## Ba₂ScGaO₄F₂ (space group I4/mmm)
DFT (LDA) results
E_f: -3.37 eV atom⁻¹

## Bi₂Sb₂SeTe₅ (space group Pm)
DFT (LDA) results
remark: doubtful: it includes the strain energy of another functional's geometry
E_f: -0.17 eV atom⁻¹

## In4GaSb5 (space group R3m)
SevenNet-l3i5 (machine-learned potential) results
E_f: -0.11 eV atom⁻¹

## PdNiGeSi (space group Pmn2₁)
DFT-r2SCAN results
E_f: -0.36 eV atom⁻¹

## Zr₂N (space group P4₂/mnm)
DFT-r2SCAN results
E_f: -1.42 eV atom⁻¹

## Hf3Zr2Sn (space group Pmm2)
PET-MAD-S 1.6 (machine-learned potential) results
E_f: -0.15 eV atom⁻¹

## ZrTi₂N₃ (space group Immm)
PET-MAD-S 1.6 (machine-learned potential) results
E_f: -1.93 eV atom⁻¹

## matlockite-type PbFBr
DFT (LDA) results
remark: doubtful: it includes the strain energy of another functional's geometry
E_f: -1.93 eV atom⁻¹

## Y₂SSe₂ (space group P6̄m2)
MACE-MPA-0 (machine-learned potential) results
E_f: -1.71 eV atom⁻¹

## SC16 gallium arsenide
DFT-PBEsol results
remark: doubtful: it includes the strain energy of another functional's geometry
E_f: -0.19 eV atom⁻¹
measured: GaAs (F-43m): formation enthalpy = -71 kJ/mol (298 K)

## YSc₂GaAlN₅ (space group Cm)
PET-MAD-S 1.6 (machine-learned potential) results
E_f: -1.51 eV atom⁻¹

## manganese pyrovanadate (Mn₂V₂O₇) (space group C2/m)
DFT (LDA) results
E_f: -2.24 eV atom⁻¹

## KRbAu2 (space group Fm-3m)
PBE+D3 results
E_f: -0.15 eV atom⁻¹

## BiSbSe₂Te (space group R3m), ultrathin sheet, 1L
optB88-vdW results
remark: doubtful: it includes the strain energy of another functional's geometry
E_f: -0.17 eV atom⁻¹

## ZnI2O6 (space group P3)
PBE+D3 results
remark: doubtful: it includes the strain energy of another functional's geometry
E_f: -0.37 eV atom⁻¹

## WMo₃S₈ (space group P6̄m2)
SevenNet-0+D3(BJ) (machine-learned potential) results
E_f: -1.04 eV atom⁻¹